Computed values

| Compound | Space group | System | Method | Remark | Result |
|---|---|---|---|---|---|
| CuAl | C2/m | Si dopant on an Al site (Si_Al), Al 4i site having Cu as its 1NN at 2.50 Å, cell setting with β = 125° | r2SCAN meta-GGA | not checked against measurements | formation energy above that of the most favorable Si site, at the Cu-rich extreme where the formation energy of a native defect falls to zero 0.12 eV; formation energy above that of the most favorable Si site, at the Al-rich extreme where the formation energy of a native defect falls to zero 0.29 eV; E_f − E_f,min for Si sites at mid-range chemical potentials 0.12 eV |
| Ni₂Al₃ | P-3m1 | Si dopant on an Al site (Si_Al), aluminum site, Wyckoff 1a | DFT (PBEsol) | not checked against measurements | formation energy above that of the most favorable Si site, at the Ni-rich extreme where the formation energy of a native defect falls to zero 0.00 eV; formation energy above that of the most favorable Si site, at the Al-rich extreme where the formation energy of a native defect falls to zero 0.03 eV; E_f − E_f,min for Si sites at mid-range chemical potentials 0.00 eV |
| Al₃Zr | I4/mmm | Si dopant on an Al site (Si_Al), 4d Wyckoff site of Al, ZrAl3 structure type, Pearson symbol tI16 | DFT (PBEsol) | not checked against measurements | formation energy above that of the most favorable Si site, at the Al-rich extreme where the formation energy of a native defect falls to zero 0.19 eV; formation energy above that of the most favorable Si site, at the Zr-rich extreme where the formation energy of a native defect falls to zero 0.19 eV; E_f − E_f,min for Si sites at mid-range chemical potentials 0.19 eV |